Calculated properties

- La$_3$MgAlSe$_7$ in P6$_3$: r²SCAN+rVV10 average La Bader charge 1.88 e, average Mg Bader charge 1.67 e, average Al Bader charge 2.24 e, average Se Bader charge -1.36 e
- NbAsSe$_3$ in Pnma: r²SCAN+rVV10 average Nb Bader charge 1.33 e, average As Bader charge 0.55 e, average Se Bader charge -0.62 e
- CsSmS$_2$ in P6$_3$/mmc: HSE (remark: 4f levels left out) theoretical minimum vertical gap between the valence and conduction bands 3.57 eV
- Ni5Zn4In in P4/mmm: r²SCAN reflectance dip wavelength 390 nm, reflectivity at the dip 28 %